compound & case & method & remark & binding energy per atom against isolated adatoms (positive if bound) [eV] & energy to detach one atom as an isolated adatom [eV] & energy per atom relative to the bulk metal [eV] & binding energy per atom against free atoms (positive if bound) [eV] \\
\hline
Ta_2 adsorbed on pristine rutile TiO$_2$(110) & most stable structure located, not reacted with the substrate & r²SCAN+rVV10 & this method missed its lab check; rests on an intact structure that is metastable against reacting with the surface; depends on the slab's thickness & 0.88 & 1.75 & 1.92 & 6.38 \\